Crystal; Space group; System; Theory; Result
monoclinic HgAg₂SiSeTe₃; Cm; -; PET-MAD-S 1.6+D3(BJ) (machine-learned potential); "Hill-averaged shear modulus G_H 12.06 GPa; VRH-averaged elastic modulus E 32.70 GPa; isotropic Poisson ratio (VRH) 0.356; longitudinal sound speed in the polycrystalline material 2.904 km s⁻¹; transverse sound velocity v_t of the polycrystalline aggregate 1.373 km s⁻¹; Debye characteristic temperature from elastic data 149.0 K"
Fe4Ir2GaSn; P-4m2; on the lattice of Fe4Ir2GaGe; PET-OMat-S (machine-learned potential); "Hill-averaged shear modulus G_H 68.16 GPa; VRH-averaged elastic modulus E 184.0 GPa; C11 336.7 GPa; C12 82.75 GPa; C13 188.8 GPa; C33 247.7 GPa"
trigonal CsGeSbBr₆; P312; -; DFT (PBEsol); "Hill-averaged shear modulus G_H 3.71 GPa; VRH-averaged elastic modulus E 10.09 GPa; C11 20.40 GPa; C12 12.47 GPa; C13 9.24 GPa"
hexagonal CdNi₂Y; P6₃/mmc; -; PET-OMat-S (machine-learned potential); "Hill-averaged shear modulus G_H 31.69 GPa; VRH-averaged elastic modulus E 85.52 GPa; C11 138.2 GPa; C12 86.42 GPa; C13 69.63 GPa; C33 127.0 GPa"
tetragonal Ta₂HgO₆; P4₂/mnm; -; MACE-MPA-0 (machine-learned potential); "Hill-averaged shear modulus G_H 65.54 GPa; VRH-averaged elastic modulus E 175.1 GPa; C11 241.6 GPa; C12 140.1 GPa; C13 137.0 GPa; C33 299.3 GPa"
hexagonal Hf₂N₂Se; P6₃/mmc; -; PET-OMat-S (machine-learned potential); "Hill-averaged shear modulus G_H 75.64 GPa; VRH-averaged elastic modulus E 196.5 GPa; C11 270.9 GPa; C12 141.2 GPa; C13 96.57 GPa; C33 261.0 GPa"
monoclinic C₅H₅Br₃GaN; P2₁/c; -; PET-MAD-S 1.6+D3(BJ) (machine-learned potential); "Hill-averaged shear modulus G_H 4.60 GPa; VRH-averaged elastic modulus E 11.71 GPa; isotropic Poisson ratio (VRH) 0.272"
tetragonal Sn₂Sc₂Ba₂O; I4/mmm; -; DFT (PBEsol); "Hill-averaged shear modulus G_H 28.92 GPa; VRH-averaged elastic modulus E 70.81 GPa; C11 89.57 GPa; C12 42.92 GPa; C13 19.25 GPa; C33 59.63 GPa"
orthorhombic Sc₂PSbO₈; Cmmm; -; SevenNet-0 (machine-learned potential); "Hill-averaged shear modulus G_H 95.49 GPa; VRH-averaged elastic modulus E 243.5 GPa; isotropic Poisson ratio (VRH) 0.275; longitudinal sound speed in the polycrystalline material 8.091 km s⁻¹; transverse sound velocity v_t of the polycrystalline aggregate 4.508 km s⁻¹; Debye characteristic temperature from elastic data 673.7 K"
tetragonal Ni₃PtFe₃Mn; P4̄m2; -; PET-OMat-S (machine-learned potential); "Hill-averaged shear modulus G_H 120.5 GPa; VRH-averaged elastic modulus E 307.2 GPa; C11 342.1 GPa; C12 215.4 GPa; C13 169.2 GPa; C33 282.8 GPa"
trigonal AlErSi₂; P3̄m1; -; PET-OMat-S (machine-learned potential); "Hill-averaged shear modulus G_H 38.96 GPa; VRH-averaged elastic modulus E 100.8 GPa; C11 134.8 GPa; C12 71.06 GPa; C13 50.50 GPa; C33 122.2 GPa"
tetragonal InIr₂Ti₂; P4/mbm; -; MACE-MPA-0 (machine-learned potential); "Hill-averaged shear modulus G_H 63.02 GPa; VRH-averaged elastic modulus E 166.8 GPa; C11 230.3 GPa; C12 152.1 GPa; C13 89.76 GPa; C33 290.2 GPa"
In2Al4As5Sb; P3m1; -; PET-MAD-S 1.6 (machine-learned potential); "Hill-averaged shear modulus G_H 31.50 GPa; VRH-averaged elastic modulus E 80.60 GPa; C11 105.0 GPa; C12 44.00 GPa; C13 30.13 GPa; C33 129.9 GPa"
TiW2Mn; P4/nmm; -; SevenNet-l3i5 (machine-learned potential); "Hill-averaged shear modulus G_H 50.34 GPa; VRH-averaged elastic modulus E 140.1 GPa; C11 297.4 GPa; C12 167.1 GPa; C13 184.6 GPa; C33 272.8 GPa"
PdP2; Pa-3; -; DFT (PBEsol); "Hill-averaged shear modulus G_H 94.91 GPa; VRH-averaged elastic modulus E 238.2 GPa; C11 347.3 GPa; C12 69.36 GPa; C44 73.20 GPa"
monoclinic ScInCl₆; C2; -; r2SCAN+D3(BJ); "Hill-averaged shear modulus G_H 9.00 GPa; VRH-averaged elastic modulus E 22.82 GPa; isotropic Poisson ratio (VRH) 0.267"
rhombohedral Mg₄NiGdGe₂; R3̄m; -; MACE-MPA-0 (machine-learned potential); "Hill-averaged shear modulus G_H 24.13 GPa; VRH-averaged elastic modulus E 62.84 GPa; C11 92.56 GPa; C12 40.48 GPa; C13 37.05 GPa; C33 68.01 GPa"
monoclinic Sc₂Ba₂O₅; C2/m; -; rigid-ion Morse (force field); "Hill-averaged shear modulus G_H 41.42 GPa; VRH-averaged elastic modulus E 106.2 GPa; isotropic Poisson ratio (VRH) 0.281; longitudinal sound speed in the polycrystalline material 5.266 km s⁻¹; transverse sound velocity v_t of the polycrystalline aggregate 2.904 km s⁻¹; Debye characteristic temperature from elastic data 376.9 K"
orthorhombic NiCr₂B₂; Immm; -; MACE-MPA-0 (machine-learned potential); "Hill-averaged shear modulus G_H 169.2 GPa; VRH-averaged elastic modulus E 421.4 GPa; isotropic Poisson ratio (VRH) 0.245; longitudinal sound speed in the polycrystalline material 8.454 km s⁻¹; transverse sound velocity v_t of the polycrystalline aggregate 4.913 km s⁻¹; Debye characteristic temperature from elastic data 788.2 K"
K5PtCuO2; P4/mmm; -; r2SCAN meta-GGA; "Hill-averaged shear modulus G_H 13.02 GPa; VRH-averaged elastic modulus E 33.08 GPa; C11 50.65 GPa; C12 5.45 GPa; C13 8.25 GPa; C33 74.67 GPa"
orthorhombic CuPtPO₂; Cmc2₁; -; DFT (PBEsol); "Hill-averaged shear modulus G_H 41.92 GPa; VRH-averaged elastic modulus E 113.2 GPa; isotropic Poisson ratio (VRH) 0.350; longitudinal sound speed in the polycrystalline material 4.736 km s⁻¹; transverse sound velocity v_t of the polycrystalline aggregate 2.276 km s⁻¹; Debye characteristic temperature from elastic data 322.4 K"
monoclinic Pb₂Li₂Se₃; C2/m; -; optB88-vdW; "Hill-averaged shear modulus G_H 15.61 GPa; VRH-averaged elastic modulus E 38.99 GPa; isotropic Poisson ratio (VRH) 0.249; longitudinal sound speed in the polycrystalline material 2.771 km s⁻¹; transverse sound velocity v_t of the polycrystalline aggregate 1.602 km s⁻¹"
YIrH6; R-3m; -; PET-OMat-S (machine-learned potential); "Hill-averaged shear modulus G_H 36.72 GPa; VRH-averaged elastic modulus E 94.59 GPa; C11 138.5 GPa; C12 39.41 GPa; C13 42.79 GPa; C33 142.1 GPa"
cubic SiF₄ (silicon tetrafluoride); I4̄3m; -; PET-OMat-S+D3(BJ) (machine-learned potential); "Hill-averaged shear modulus G_H 5.68 GPa; VRH-averaged elastic modulus E 14.49 GPa; C11 14.80 GPa; C12 8.75 GPa; C44 8.65 GPa; isotropic Poisson ratio (VRH) 0.276"
orthorhombic CdCa₃O₄; Pmmm; -; MACE-MPA-0 (machine-learned potential); "Hill-averaged shear modulus G_H 64.03 GPa; VRH-averaged elastic modulus E 160.1 GPa; isotropic Poisson ratio (VRH) 0.250; longitudinal sound speed in the polycrystalline material 6.598 km s⁻¹; transverse sound velocity v_t of the polycrystalline aggregate 3.809 km s⁻¹; Debye characteristic temperature from elastic data 523.0 K"
BaYAlO4; I4mm; -; SevenNet-l3i5 (machine-learned potential); "Hill-averaged shear modulus G_H 66.57 GPa; VRH-averaged elastic modulus E 166.7 GPa; C11 191.8 GPa; C12 102.2 GPa; C13 67.56 GPa; C33 162.3 GPa"
cubic SnIrHfLi; F4̄3m; -; PET-OMat-S (machine-learned potential); "Hill-averaged shear modulus G_H 73.45 GPa; VRH-averaged elastic modulus E 188.4 GPa; C11 207.2 GPa; C12 112.8 GPa; C44 98.85 GPa; isotropic Poisson ratio (VRH) 0.282"
rhombohedral TlBiS₂ (thallium bismuth sulfide); R3m; -; r2SCAN meta-GGA; "Hill-averaged shear modulus G_H 18.24 GPa; VRH-averaged elastic modulus E 47.31 GPa; C11 70.60 GPa; C12 28.08 GPa; C13 23.56 GPa"
tetragonal NiFe₅Cr₂; I4/mmm; -; MEAM (force field); "Hill-averaged shear modulus G_H 48.06 GPa; VRH-averaged elastic modulus E 132.5 GPa; C11 264.7 GPa; C12 114.5 GPa; C13 166.7 GPa; C33 214.2 GPa"
monoclinic C₂H₈AtN; C2/m; -; rVV10; "Hill-averaged shear modulus G_H 4.30 GPa; VRH-averaged elastic modulus E 11.50 GPa; isotropic Poisson ratio (VRH) 0.337"
cubic MnMoAs; P4̄3m; -; PET-OMat-S (machine-learned potential); "Hill-averaged shear modulus G_H 59.06 GPa; VRH-averaged elastic modulus E 159.2 GPa; highest phonon frequency at q = 0 for the cell used in the calculation 316.2 cm-1; total energy with respect to the F4̄3m-ordered phase 222.3 meV per atom; isotropic Poisson ratio (VRH) 0.347; longitudinal sound speed in the polycrystalline material 5.632 km s⁻¹"
MgCdZn2Se4; I-42m; -; r2SCAN meta-GGA; "Hill-averaged shear modulus G_H 21.87 GPa; VRH-averaged elastic modulus E 58.23 GPa; C11 73.54 GPa; C12 48.40 GPa; C13 48.75 GPa"